We ran r2SCAN+rVV10//rev-vdW-DF2 on the reaction MoO2(acac)2* → MoO2(CH3C(O)CC(CH3)O)(acac)* + H* on Mo(110) precovered with 14.3 Al per nm² (1.75 nm² cell, acac: acetylacetonate) (remark: the same calculation in rev-vdW-DF2 missed its lab check on clean surfaces' barriers; the barrier may be too high, as the path starts above the reactants' lowest state) and found that its activation barrier from the adsorbed reactant is 1.22 eV, its energy of the transition state relative to the gas-phase reactant is -4.78 eV and its energy of the transition state less that on the clean surface, both relative to the gas is 1.20 eV.
When SiN(CH$_3$)$_2$(ads) → N(CH$_3$)$_2$(ads) + Si(ads) on CoSi$_2$(110) (Co/Si termination) is calculated with r2SCAN+rVV10//rev-vdW-DF2 (remark: the same calculation in rev-vdW-DF2 missed its lab check), the activation barrier from the adsorbed reactant is 1.17 eV.
When the reaction Si2H6* → 2 SiH3* on Si-terminated TaSi2(10-12) precovered with 7.9 CH3O per nm² (1.53 nm² cell) is calculated with optB88-vdW//rev-vdW-DF2 (remark: the same calculation in rev-vdW-DF2 missed its lab check on clean surfaces' barriers; the surface itself rearranges; the layer rearranges into a lower form than its reference; an adsorbed state may be short-lived; it may split as it lands; the layer has a lower arrangement that the search missed; counts from the reactant's rearranged layer; the top may be too high, as its layer is in a higher form than the reactant's; the search may have missed a lower arrangement of the layer; may include a further rebuilding of the surface), the activation barrier from the adsorbed reactant is 2.18 eV.
When the loss of one F atom from adsorbed SiH$_3$F to the Si/Ti-terminated Ti$_5$Si$_3$(0001) surface, leaving SiH$_3$* and F* is calculated with rev-vdW-DF2 (remark: this method missed its lab check; the program warned about an electronic state; it probably has a faster way to split), the activation barrier from the adsorbed reactant is 0.33 eV and the energy of the transition state relative to the gas-phase reactant is -2.21 eV.
When SiH$_3$Cl* → SiH$_2$Cl* + H*, Co/Si-terminated CoSi(100), 2.6 acac nm⁻² precoverage (1.56 nm² cell, acac: acetylacetonate) is calculated with RPBE//rev-vdW-DF2 (remark: the barrier may be too high, as the path starts above the reactants' lowest state; the reactant is unbound in this method, so this means little), the activation barrier from the adsorbed reactant is 0.59 eV.
When Si$_2$H$_6$* → 2 SiH$_3$* on Si-precovered Ru(10-15) (5.9 Si/nm²) (1.35 nm² of surface per periodic cell) is calculated with r2SCAN+rVV10//rev-vdW-DF2 (remark: the same calculation in rev-vdW-DF2 missed its lab check on clean surfaces' barriers; an adsorbate has partly split; an adsorbed state may be short-lived; it may split as it lands), the activation barrier from the adsorbed reactant is 0.23 eV.
When the reaction Al(iPr-amd)(CH3)2* → Al(CH3)2* + iPr-amd* on Al/Cu-terminated θ-CuAl2(101) (iPr-amd: N,N'-diisopropylacetamidinate) is calculated with r2SCAN+rVV10//rev-vdW-DF2 (remark: the same calculation in rev-vdW-DF2 missed its lab check), the activation barrier from the adsorbed reactant is 0.16 eV and the energy of the transition state relative to the gas-phase reactant is -0.99 eV.
When the reaction Ru(acac)3* → Ru(acac)2* + acac* on Al-terminated RuAl(100) precovered with 11.2 H per nm² (1.61 nm² cell, acac: acetylacetonate) is calculated with r2SCAN+rVV10//rev-vdW-DF2 (remark: the same calculation in rev-vdW-DF2 missed its lab check on clean surfaces' barriers), the activation barrier from the adsorbed reactant is 0.71 eV.
When Al(Me-amd) dissociation on Cu(111) (Al(Me-amd)* → Al* + Me-amd*) (Me-amd: N,N'-dimethylacetamidinate) is calculated with rev-vdW-DF2 (remark: this method missed its lab check; DFT didn't follow the whole path), the activation barrier from the adsorbed reactant is 1.51 eV.
We ran optB88-vdW//rev-vdW-DF2 on PtO(acac)* → PtO* + acac* on Pt(111) (acac: acetylacetonate) (remark: the same calculation in rev-vdW-DF2 missed its lab check) and found that its activation barrier from the adsorbed reactant is 1.25 eV.
When the reaction SiClF2* → SiF2* + Cl* on Si-terminated HfSi(210) (axes b < c < a) is calculated with RPBE//rev-vdW-DF2, the activation barrier from the adsorbed reactant is 0.07 eV.
We ran rev-vdW-DF2 on the SiH$_3$N(CH$_3$)$_2$* → SiH$_2$N(CH$_3$)$_2$* + H* step on Ni-terminated δ-Ni$_2$Si(100), indexed with b < a < c, at an Cl precoverage of 5.7 nm⁻² (1.05 nm² of surface per periodic cell) (remark: this method missed its lab check on clean surfaces' barriers; the layer rearranges into a higher form than its reference, and a lower one may exist; it may split as it lands) and found that its activation barrier from the adsorbed reactant is 0.00 eV.